Compound; Symmetry; Functional; Result
Cs2KTiF6; I4/mmm; DFT-HSE06; calculated band gap E_g 3.30 eV
Sr2SbI; R-3m; DFT-r2SCAN; net magnetization 0.00 μB per atom
Hf2TiCo4NiB2; P4/mbm; DFT-r2SCAN; "ρ_calc 10.17 g/cm3; E_compound − E_competing phases 43 meV atom⁻¹; E_coh per atom 5.85 eV atom⁻¹; D(E_F) 0.41 per eV per atom"
barium calcium mercury arsenide (BaCaHgAs2); C2/m; r2SCAN+rVV10; mean atomic volume 32.5 Å^3/atom
GdPdZn intermetallic; P-62m; DFT-PBE; mean atomic volume 20.4 Å^3/atom
cobalt aluminum oxide (Co5Al3O12); Pc; r2SCAN+U; mean atomic volume 8.5 Å^3/atom
KZn4TlSb4; I4; DFT-r2SCAN; "ρ_calc 6.24 g/cm3; E_compound − E_competing phases 30 meV atom⁻¹; E_coh per atom 2.08 eV atom⁻¹; D(E_F) 0.49 per eV per atom"
cesium copper chloride (Cs2Cu2Cl5); P4/mmm; r2SCAN+rVV10; "ρ_calc 4.02 g/cm3; E_compound − E_competing phases 25 meV atom⁻¹; E_coh per atom 3.29 eV atom⁻¹; D(E_F) 0.06 per eV per atom"